Calculated properties

* TiV$_{3}$O$_{6}$ [R3m]: PBEsol+DMFT maximum long-time d-shell magnetic moment in the paramagnetic phase 0.540 Bohr magnetons, largest equal-time local magnetic moment of any d shell 1.674 Bohr magnetons
* Rb$_{2}$PdHg$_{2}$Cl$_{8}$ [C2/m], Se$_{\mathrm{Cl}}$ center (1-fold site), 1/16 substitution: PBEsol+DMFT maximum long-time d-shell magnetic moment in the paramagnetic phase 0.249 Bohr magnetons, largest equal-time local magnetic moment of any d shell 0.941 Bohr magnetons
* 4H-BaCrO$_{3}$: PBEsol+DMFT (remark: not the ground state) maximum long-time d-shell magnetic moment in the paramagnetic phase 1.742 Bohr magnetons, largest equal-time local magnetic moment of any d shell 2.316 Bohr magnetons
* FeF$_{2}$(1 1 0) [C2/m], 9.2 Å thick: PBEsol+DMFT (remark: not the ground state) maximum long-time d-shell magnetic moment in the paramagnetic phase 3.918 Bohr magnetons, largest equal-time local magnetic moment of any d shell 3.930 Bohr magnetons
* perovskite LaTiO$_{3}$(1 0 0) [Pnma], 5.6 Å thick: PBEsol+DMFT maximum long-time d-shell magnetic moment in the paramagnetic phase 0.340 Bohr magnetons, largest equal-time local magnetic moment of any d shell 1.324 Bohr magnetons, ratio of the quasiparticle effective mass to the band mass 1.520
* Ru$_{2}$Ni$_{3}$Cu$_{2}$(11-20) [R-3m], 3.9 Å thick: PBEsol+DMFT maximum long-time d-shell magnetic moment in the paramagnetic phase 0.684 Bohr magnetons, largest equal-time local magnetic moment of any d shell 1.645 Bohr magnetons, ratio of the quasiparticle effective mass to the band mass 3.260
* Rb$_{2}$MnCl$_{4}$ [I4/mmm], Br$_{\mathrm{Cl}}$ center (next to 1 Mn), 1/16 substitution: PBEsol+DMFT maximum long-time d-shell magnetic moment in the paramagnetic phase 4.863 Bohr magnetons, largest equal-time local magnetic moment of any d shell 4.876 Bohr magnetons
* L12 Fe$_{3}$Ge: PBEsol+DMFT maximum long-time d-shell magnetic moment in the paramagnetic phase 1.761 Bohr magnetons, largest equal-time local magnetic moment of any d shell 2.312 Bohr magnetons
* MnNiP [P4/nmm], (001) surface, 11.6 Å film: PBEsol+DMFT maximum long-time d-shell magnetic moment in the paramagnetic phase 3.598 Bohr magnetons, largest equal-time local magnetic moment of any d shell 3.729 Bohr magnetons
* CoNi$_{2}$B(1 1 0) [Cmcm], 5.2 Å thick: PBEsol+DMFT maximum long-time d-shell magnetic moment in the paramagnetic phase 1.146 Bohr magnetons, largest equal-time local magnetic moment of any d shell 1.695 Bohr magnetons, ratio of the quasiparticle effective mass to the band mass 2.275
* Fe$_{2}$Bi$_{5}$O$_{12}$ [P-1], Se$_{\mathrm{O}}$ center (site 3 of 4), 1/24 substitution: PBEsol+DMFT (remark: not the ground state) maximum long-time d-shell magnetic moment in the paramagnetic phase 3.841 Bohr magnetons, largest equal-time local magnetic moment of any d shell 3.960 Bohr magnetons
* Co$_{3}$Se$_{4}$O$_{10}$Cl$_{2}$ [C2/m], In$_{\mathrm{Co}}$ center (site 1 of 2), 1/6 substitution: PBEsol+DMFT maximum long-time d-shell magnetic moment in the paramagnetic phase 2.893 Bohr magnetons, largest equal-time local magnetic moment of any d shell 2.915 Bohr magnetons
* ScTiAl$_{6}$ [P4/mmm], Si$_{\mathrm{Al}}$ center (next to 8 Al, 2 Sc and 2 Ti), 1/24 substitution: PBEsol+DMFT maximum long-time d-shell magnetic moment in the paramagnetic phase 0.154 Bohr magnetons, largest equal-time local magnetic moment of any d shell 1.657 Bohr magnetons
* CrZrTaC$_{3}$ [Imm2], S$_{\mathrm{C}}$ center (site 1 of 3), 1/15 substitution: PBEsol+DMFT maximum long-time d-shell magnetic moment in the paramagnetic phase 2.017 Bohr magnetons, largest equal-time local magnetic moment of any d shell 2.606 Bohr magnetons
* FeCoNi$_{2}$ [P-3m1]: PBEsol+DMFT maximum long-time d-shell magnetic moment in the paramagnetic phase 1.973 Bohr magnetons, largest equal-time local magnetic moment of any d shell 2.460 Bohr magnetons
* VPt2S6 [P-3m1], Fe substituting for V, 1 in 4: PBEsol+DMFT maximum long-time d-shell magnetic moment in the paramagnetic phase 1.973 Bohr magnetons, largest equal-time local magnetic moment of any d shell 2.381 Bohr magnetons